First-principles data

HSE06 predicts that CHfNb (Cm, #8) (remark: doubtful: the cell and its end members may not have kept one structure) has an energy of mixing from Nb2C and Hf2C in the P-3m1 structure of 29.4 meV/atom.